Rb2LiRhBr6 (P-3m1) | r2SCAN+rVV10 | phonon free energy at 50 K 21 meV/atom | phonon free energy at 100 K 13 meV/atom | phonon free energy at 200 K -16 meV/atom | phonon free energy at 298 K -56 meV/atom | phonon free energy at 600 K -224 meV/atom | phonon free energy at 1000 K -507 meV/atom
Ca$_{3}$InAs$_{2}$N (Immm), electron carriers | r2SCAN with spin–orbit coupling (remark: The undoped crystal's own electrons and holes change the coefficient by 10 μV/K or more up to 10¹⁸ per cm³ at 300 K, up to 10¹⁹ at 600 K and up to 10²⁰ at 900 K, and the second set's often at heavier doping and lower temperature too. Those values hang on the gap, and on giving electrons and holes the same relaxation time. r2SCAN usually makes a gap too narrow. HSE06 gives these bands a gap of 0.02 eV) | S (600 K, doping 1e+18 cm⁻³) -98 μV/K | S (600 K, doping 1e+19 cm⁻³) -124 μV/K | S (600 K, doping 1e+20 cm⁻³) -114 μV/K
MoSb$_{2}$Se (P2$_{1}$/c), Sb 3d XPS peak, reference: antimony, in space group 166 | r²SCAN | Fermi-referenced E$_{B}$ 528.14 eV | chemical shift of the core level -0.06 eV | core-level shift in the initial-state approximation -0.16 eV | core-level shift due to final-state effects 0.10 eV
ZnIn$_{2}$SnO$_{6}$ (R3) | r²SCAN (remark: signs depend on the cell's orientation) | electronic contribution to the Pockels coefficient r$_{13}$ -0.18 pm/V | electronic contribution to the Pockels coefficient r$_{33}$ 0.14 pm/V | electronic contribution to the Pockels coefficient r$_{11}$ -0.39 pm/V | electronic contribution to the Pockels coefficient r$_{51}$ -0.19 pm/V | electronic contribution to the Pockels coefficient r$_{22}$ -0.11 pm/V | electronic contribution to the Pockels coefficient r$_{41}$ 0.00 pm/V
Li$_{4}$Pt$_{3}$Si (R32), hole transport | HSE06 with spin–orbit coupling | S (900 K, doping 1e+18 cm⁻³) 5 μV/K | S (900 K, doping 1e+19 cm⁻³) 5 μV/K | S (900 K, doping 1e+20 cm⁻³) 5 μV/K | S (900 K, doping 1e+21 cm⁻³) 6 μV/K
AgBiP$_{2}$S$_{6}$ (P-1), hole transport | HSE06 with spin–orbit coupling | (S²σ/τ)_max at T = 300 K 7.9 ×10¹⁰ W/(m K² s) | (S²σ/τ)_max at T = 600 K 13 ×10¹⁰ W/(m K² s) | (S²σ/τ)_max at T = 900 K 15 ×10¹⁰ W/(m K² s)
doubly ordered perovskite NaYNiWO$_{6}$ | r2SCAN+U | computed energy gap 3.49 eV
Sr$_{2}$Pb$_{3}$ (P4/mbm) | r²SCAN | λ$_{e}$-ph 0.78 | proportion of the total e-ph coupling strength λ carried by the three lowest-lying branches 36 % | critical temperature for superconductivity 2.0 K | superconducting Tc from anisotropic theory 2.1 K | T$_{c}$^McMillan 2.2 K | critical temperature T$_{c}$ estimated with the Allen–Dynes equation 2.3 K
Na$_{4}$CdP$_{2}$ (R-3m), calculated at 300 K | r2SCAN+rVV10 | lattice thermal conductivity 2.5 W/m-K | lattice thermal conductivity κ$_{l}$ in the absence of isotopic disorder 2.5 W/m-K | lattice thermal conductivity κ$_{L}$ for 100 nm grains 1.9 W/m-K | lattice thermal diffusivity 1.7 mm²/s | volumetric specific heat at constant volume 1.50 MJ/(m³ K) | anharmonic phonon linewidth as a percentage of phonon frequency (weighted by heat capacity) 3.5
Pd2OCl2 (I41/amd) | HSE | high-frequency dielectric constant ε$_{∞}$ 4.71 | RI 2.17 | birefringence δ 0.067 | below-gap reflectance 0.136 | optical polarizability 13.2 Å³ per formula unit
LaFeIrO$_{6}$ (P312) | r2SCAN+U and HSE06 | max. polar LO freq. 724 cm-1
spinel Ni$_{2}$GeO$_{4}$ | r2SCAN+U | net spin moment 0.00 μB per atom
ordered GaSb$_{0.25}$As$_{0.75}$ (P-43m), electron carriers | HSE06 with spin–orbit coupling | S (600 K, doping 1e+18 cm⁻³) -247 μV/K | S (600 K, doping 1e+19 cm⁻³) -106 μV/K | S (600 K, doping 1e+20 cm⁻³) -92 μV/K
Cs2Co3S4 (Ibam), at 300 K | r²SCAN | median heat-carrier MFP 16 nm | median v$_{g}$ (heat carriers) 1.8 km s⁻¹ | median lifetime of the phonons responsible for heat conduction 9.5 ps
ZnGeAsP (I2$_{1}$2$_{1}$2$_{1}$) | r²SCAN | temperature coefficient of the band gap at 300 K -0.33 meV/K | band gap ZPR -60 meV | band gap renormalization at 300 K -124 meV | temperature-induced bandgap shift from 0 K to 300 K -64 meV | average electronic contribution to the dielectric constant 11.80
α-SrGe(PO$_{4}$)$_{2}$ | HSE | high-frequency dielectric constant ε$_{∞}$ 2.72 | RI 1.65 | birefringence δ 0.021 | below-gap reflectance 0.060 | optical polarizability 12.8 Å³ per formula unit
Ba$_{3}$Sn$_{2}$O$_{7}$ (Cmmm), electron carriers | r2SCAN with spin–orbit coupling | S (600 K, doping 1e+18 cm⁻³) -446 μV/K | S (600 K, doping 1e+19 cm⁻³) -252 μV/K | S (600 K, doping 1e+20 cm⁻³) -94 μV/K
CdI2-type SnSe$_{2}$, electron carriers | PBEsol on HSE06 bands | total density-of-states effective mass at 300 K 1.3 mₑ | effective density of states (300 K) 3.6 ×10¹⁹ per cm³ | modelled thermoelectric power at 1 × 10¹⁸ carriers/cm³ and 300 K -470 μV/K | modeled (S²σ)_max at 300 K 14 μW/(cm K²) | high-frequency dielectric constant ε$_{∞}$ 9.70 | total dielectric constant (electronic + ionic) 17.7
luzonite-type In$_{0.25}$Ga$_{0.75}$As, calculated at 300 K | r2SCAN+rVV10 | percentage ratio of third-order to harmonic forces under classical thermal sampling 17 | 100 × τ$_{4ph}$⁻¹/τ$_{total}$⁻¹ for heat-carrying modes 11 | off-diagonal contribution to lattice thermal conductivity in percent 1
Ruddlesden–Popper Cs$_{2}$SnI$_{2}$Cl$_{2}$ | HSE06 with spin–orbit coupling | S$_{undoped}$(900 K) with DOS scattering 197 μV/K
Rb$_{2}$Zn$_{3}$S$_{4}$ (Ibam), calculated at 300 K | r²SCAN | percentage ratio of third-order to harmonic forces under classical thermal sampling 24 | 100 × τ$_{4ph}$⁻¹/τ$_{total}$⁻¹ for heat-carrying modes 15 | off-diagonal contribution to lattice thermal conductivity in percent 13
CaBe2Ge2-type SmNi2As2 | r²SCAN | plasma frequency 4.0 eV | root-mean-square Fermi velocity 0.55 ×10⁶ m/s | sum of the spin-up and spin-down DOS at the Fermi energy 0.33 per eV per atom | λ$_{e}$-ph 0.48 | electron–phonon transport coupling constant λ$_{tr}$ 0.47 | phonon energy at which the cumulative transport electron-phonon coupling reaches half its total 10 meV
Na$_{6}$ZnS$_{4}$ (P6$_{3}$mc) | r²SCAN | powder d$_{eff}$ 2.10 pm/V | largest nonlinear optical coefficient d with fundamental and second harmonic polarised in the same direction 5.05 pm/V | Miller's rule coefficient Δ 0.118 pm/V
Li2NiO2 (Immm), at 600 K | r2SCAN+U | median velocity of phonons carrying heat along the best-conducting direction 4.6 km s⁻¹ | τ$_{median}$ of heat carriers along the axis of largest κ 2.7 ps
ZnInGaTeSe3 (P1), holes | HSE06 with spin–orbit coupling | (PF/τ)_max (300 K, abs(S) ≥ 100 μV/K) 5.1 ×10¹⁰ W/(m K² s)
MnPS$_{3}$ (C2/m), calculated at 600 K | r2SCAN+rVV10 | lattice thermal conductivity 2.4 W/m-K | lattice thermal conductivity κ$_{l}$ in the absence of isotopic disorder 2.4 W/m-K | lattice thermal conductivity κ$_{L}$ for 100 nm grains 1.8 W/m-K | lattice thermal diffusivity 1.2 mm²/s | volumetric specific heat at constant volume 1.94 MJ/(m³ K) | anharmonic phonon linewidth as a percentage of phonon frequency (weighted by heat capacity) 4.4
ordered W$_{0.75}$Mo$_{0.25}$Se$_{2}$ (P-6m2) | r2SCAN with spin–orbit coupling (remark: The undoped crystal's own electrons and holes change the coefficient by 10 μV/K or more up to 10¹⁸ per cm³ at 900 K, and the second set's often at heavier doping and lower temperature too. Those values hang on the gap, and on giving electrons and holes the same relaxation time. r2SCAN usually makes a gap too narrow. HSE06 gives these bands a gap of 1.31 eV) | S$_{undoped}$(600 K) with DOS scattering 402 μV/K | S$_{undoped}$(900 K) with DOS scattering 303 μV/K
ordered SrHf$_{0.25}$Ti$_{0.75}$O$_{3}$ (Cmmm), hole transport | HSE06 with spin–orbit coupling | S (600 K, doping 1e+18 cm⁻³) 799 μV/K | S (600 K, doping 1e+19 cm⁻³) 601 μV/K | S (600 K, doping 1e+20 cm⁻³) 403 μV/K | S (600 K, doping 1e+21 cm⁻³) 210 μV/K
CsAl(SO$_{4}$)$_{2}$ (P-3m1), electron carriers | r2SCAN with spin–orbit coupling | S (900 K, doping 1e+18 cm⁻³) -551 μV/K | S (900 K, doping 1e+19 cm⁻³) -354 μV/K | S (900 K, doping 1e+20 cm⁻³) -169 μV/K
CsIOF4 (Pnma) | HSE | high-frequency dielectric constant ε$_{∞}$ 2.19 | RI 1.48 | birefringence δ 0.025 | below-gap reflectance 0.038 | optical polarizability 9.77 Å³ per formula unit
Sr3Al2SnO9 (P-3m1) | r²SCAN | average on-site IFC (Sr) 84 N/m | average on-site IFC (Al) 216 N/m | average on-site IFC (Sn) 403 N/m | average on-site IFC (O) 167 N/m
half-Heusler TaFeSb | r²SCAN | highest phonon frequency ω$_{max}$ 360 cm-1 | highest LO phonon frequency at Γ 360 cm-1 | arithmetic mean of the phonon frequencies 195 cm-1 | first-moment Debye temperature 375 K | largest phonon band gap 32 cm-1 | vibrational energy at 0 K 36.3 meV/atom